Calculated properties

compound & symmetry & case & method & remark & result \\
\hline
tetragonal NiTa intermetallic & P4/nmm, #129 & - & PBEsol & - & electronic DOS in a window of about ±0.2 eV centered on the Fermi energy 0.531 states/eV per atom; average Fermi velocity 4.259 10⁵ m/s; G_Hill 87.11 GPa; Hill Young's modulus EH 232.1 GPa; stiffness matrix element C11 299.0 GPa; stiffness matrix element C12 205.1 GPa \\
tetragonal TiNbMoAl intermetallic & P4mm, #99 & - & HSE06 & - & electronic DOS in a window of about ±0.2 eV centered on the Fermi energy 0.295 states/eV per atom; average Fermi velocity 2.968 10⁵ m/s; G_Hill 83.51 GPa; Hill Young's modulus EH 214.7 GPa; stiffness matrix element C11 296.4 GPa; stiffness matrix element C12 112.1 GPa \\
trigonal W2Al intermetallic & P-3m1, #164 & - & LDA & - & electronic DOS in a window of about ±0.2 eV centered on the Fermi energy 0.493 states/eV per atom; average Fermi velocity 6.059 10⁵ m/s \\
tetragonal MgHfRh4Zn2 intermetallic & P4/mmm, #123 & - & LDA & - & electronic DOS in a window of about ±0.2 eV centered on the Fermi energy 0.353 states/eV per atom \\
orthorhombic tin lead silicide (Sn3PbSi2) & Imm2, #44 & (100) in-plane biaxial strain of +1.2% & HSE06 & - & electronic DOS in a window of about ±0.2 eV centered on the Fermi energy 0.033 states/eV per atom; strain energy Es 3.016 meV atom⁻¹; ⟨σ∥⟩ (tension positive) 1.222 GPa \\
NiAgAl4 & P4/mmm & - & HSE06 & - & electronic DOS in a window of about ±0.2 eV centered on the Fermi energy 0.265 states/eV per atom \\
tetragonal Pt2PdGa intermetallic & P4/mmm, #123 & - & AM05 & - & electronic DOS in a window of about ±0.2 eV centered on the Fermi energy 0.508 states/eV per atom; average Fermi velocity 6.376 10⁵ m/s \\
hexagonal Ta3CN2 & P-62m, #189 & - & r2SCAN+D3(BJ)-ATM & - & electronic DOS in a window of about ±0.2 eV centered on the Fermi energy 0.455 states/eV per atom \\
TiPdCoGa & F-43m & - & r2SCAN+SOC & - & electronic DOS in a window of about ±0.2 eV centered on the Fermi energy 0.336 states/eV per atom; maximum spin magnetic moment on a single atom 1.632 Bohr magnetons; magnitude of the largest atomic orbital magnetic moment 0.046 Bohr magnetons \\
1T-titanium diselenide & - & - & HSE06+D3(BJ) & - & electronic DOS in a window of about ±0.2 eV centered on the Fermi energy 0.151 states/eV per atom; average Fermi velocity 3.828 10⁵ m/s \\
Mg4RhAg & P4/mmm & - & HISS+SOC & - & electronic DOS in a window of about ±0.2 eV centered on the Fermi energy 0.218 states/eV per atom \\
tetragonal Ir2CoAl3 intermetallic & P4/mmm, #123 & - & r2SCAN+rVV10 & - & electronic DOS in a window of about ±0.2 eV centered on the Fermi energy 0.177 states/eV per atom; DOS spin polarization near EF 36.09 %; maximum spin magnetic moment on a single atom 0.696 Bohr magnetons \\
ZrMoSe3Te & P3m1 & - & rSCAN & - & electronic DOS in a window of about ±0.2 eV centered on the Fermi energy 0.343 states/eV per atom \\
TaMoS3Te & P3m1 & -2% biaxial strain in the (0001) plane & LDA & - & electronic DOS in a window of about ±0.2 eV centered on the Fermi energy 0.869 states/eV per atom; maximum spin magnetic moment on a single atom 0.000 Bohr magnetons \\
tetragonal Pt5Cd intermetallic & P4/mmm, #123 & - & HSE06 & - & electronic DOS in a window of about ±0.2 eV centered on the Fermi energy 0.770 states/eV per atom \\
white tin (tin) & - & +3% [110] uniaxial strain, lateral dimensions fixed & r2SCAN-L & - & electronic DOS in a window of about ±0.2 eV centered on the Fermi energy 0.495 states/eV per atom; average Fermi velocity 12.27 10⁵ m/s \\
tetragonal MgNi2Ga intermetallic & P4/mmm, #123 & in the MgPd2Ga lattice & vdW-DF-cx & - & electronic DOS in a window of about ±0.2 eV centered on the Fermi energy 0.688 states/eV per atom; average Fermi velocity 4.070 10⁵ m/s; maximum spin magnetic moment on a single atom 0.000 Bohr magnetons \\
B20 chromium monogermanide & P2_13, #198 & - & LDA & - & electronic DOS in a window of about ±0.2 eV centered on the Fermi energy 1.167 states/eV per atom; maximum spin magnetic moment on a single atom 0.000 Bohr magnetons \\
orthorhombic ZnPt2In intermetallic & Pmm2, #25 & (010) in-plane biaxial strain of +1% & HSE06 & - & electronic DOS in a window of about ±0.2 eV centered on the Fermi energy 0.228 states/eV per atom; average Fermi velocity 12.45 10⁵ m/s; strain energy Es 2.473 meV atom⁻¹; ⟨σ∥⟩ (tension positive) 2.548 GPa \\
orthorhombic Hf2ZrGa3 intermetallic & Cmmm, #65 & - & rev-vdW-DF2 & - & electronic DOS in a window of about ±0.2 eV centered on the Fermi energy 0.634 states/eV per atom \\
cubic Co4Ti3Al intermetallic & Im-3m, #229 & - & r2SCAN+rVV10 & - & electronic DOS in a window of about ±0.2 eV centered on the Fermi energy 0.452 states/eV per atom; DOS spin polarization near EF 82.21 %; maximum spin magnetic moment on a single atom 1.163 Bohr magnetons \\
rhombohedral lead germanide (Pb3Ge5) & R3m, #160 & - & PBEsol & - & electronic DOS in a window of about ±0.2 eV centered on the Fermi energy 0.372 states/eV per atom \\
hexagonal dinickel germanide & P6_3/mmc, #194 & - & LDA & - & electronic DOS in a window of about ±0.2 eV centered on the Fermi energy 0.609 states/eV per atom \\
Pd2GaAl2 & P-3m1 & - & r2SCAN & - & electronic DOS in a window of about ±0.2 eV centered on the Fermi energy 0.218 states/eV per atom; directionally averaged bare plasma frequency 5.927 eV; basal-plane Drude plasma energy ħω_p 6.478 eV; Drude plasma frequency for light polarized along c 4.635 eV; direction-averaged ρλ 14.60 10⁻¹⁶ Ω m²; resistivity–mean free path product in the basal plane 12.37 10⁻¹⁶ Ω m² \\
hcp cadmium & - & - & PBEsol & doubtful & electronic DOS in a window of about ±0.2 eV centered on the Fermi energy 0.224 states/eV per atom; average Fermi velocity 13.35 10⁵ m/s \\
tetragonal Ag5Sn2 intermetallic & P4/mmm, #123 & - & OFR2 & - & electronic DOS in a window of about ±0.2 eV centered on the Fermi energy 0.328 states/eV per atom \\
3R-tantalum diselenide & - & [1-100]–[11-20] shear strain: +4.5% & HSE06+D3(BJ) & - & electronic DOS in a window of about ±0.2 eV centered on the Fermi energy 0.588 states/eV per atom; average Fermi velocity 3.602 10⁵ m/s; strain energy Es 8.912 meV atom⁻¹; shear stress component 3.075 GPa \\
monoclinic Ag3CuAl2 intermetallic & Pm, #6 & - & WC & - & electronic DOS in a window of about ±0.2 eV centered on the Fermi energy 0.249 states/eV per atom \\
LuCuSi & P63mc & - & HSE06 & - & electronic DOS in a window of about ±0.2 eV centered on the Fermi energy 0.116 states/eV per atom; G_Hill 67.50 GPa; Hill Young's modulus EH 164.7 GPa; stiffness matrix element C11 219.9 GPa; stiffness matrix element C12 64.58 GPa; stiffness matrix element C13 67.05 GPa \\
monoclinic magnesium vanadium tantalum nitride (Mg2VTaN4) & P2/m, #10 & in the Mg2TiTaN4 lattice & vdW-DF-cx & - & electronic DOS in a window of about ±0.2 eV centered on the Fermi energy 0.356 states/eV per atom; DOS spin polarization near EF 50.95 %; maximum spin magnetic moment on a single atom 1.198 Bohr magnetons \\
cubic HfRuSn intermetallic & F-43m, #216 & - & vdW-DF3-opt1 & - & electronic DOS in a window of about ±0.2 eV centered on the Fermi energy 1.448 states/eV per atom; average Fermi velocity 2.877 10⁵ m/s \\
TiNbAl & Imm2 & - & PBEsol & - & electronic DOS in a window of about ±0.2 eV centered on the Fermi energy 0.986 states/eV per atom; average Fermi velocity 3.013 10⁵ m/s; G_Hill 61.16 GPa; Hill Young's modulus EH 160.3 GPa; directionally averaged bare plasma frequency 4.276 eV; direction-averaged ρλ 9.878 10⁻¹⁶ Ω m² \\